Simulation summary

* Ru2O5 (C2/m, monoclinic): MACE-MPA-0 (machine-learned potential) (remark: without LO-TO splitting) highest phonon wavenumber at q = 0 (without LO–TO splitting) 675 cm-1